At the r²SCAN+rVV10 level, AlB2-type VB2 (P6/mmm) shows a cohesive energy of 6.63 eV per atom. When VB2 (P6/mmm) is measured, the cohesive energy is 438.2 kcal/mol (derived from formation enthalpy at 298 K).

At the r²SCAN+rVV10 level, C15 YbAl2 shows a cohesive energy of 3.75 eV per atom.

At the r²SCAN level, Heusler Pd2HfIn shows a cohesive energy of 4.97 eV per atom.

According to r²SCAN+rVV10, RhSi (P2_1/c) has a cohesive energy of 6.15 eV per atom.

At the r²SCAN+rVV10 level, ZrCl4 (P2/c) shows a cohesive energy of 4.41 eV per atom. As measured, it has a cohesive energy of 4.28 eV per atom (heats of formation).

According to r²SCAN, CeMoO4Cl (Pc) has a cohesive energy of 5.92 eV per atom.

According to r²SCAN, TaMn2 (P63/mmc) has a cohesive energy of 4.90 eV per atom.

According to r²SCAN+rVV10, Fe2B2O5 (P-1) has a cohesive energy of 6.10 eV per atom.

At the r²SCAN level, TaCl3 (C2/m) shows a cohesive energy of 4.36 eV per atom.

At the r²SCAN level, B2 LuIr (Pm-3m) shows a cohesive energy of 6.74 eV per atom.

At the r²SCAN+rVV10 level, MnBr2 (P-3m1) shows a cohesive energy of 3.36 eV per atom. Measurements on it find a cohesive energy of 3.09 eV per atom (heats of formation).

According to r²SCAN, rock salt YbS (Fm-3m) has a cohesive energy of 4.96 eV per atom. Experiment gives it a cohesive energy of 199.4 kcal/mol, or 4.323 eV per atom (mass spectrometry).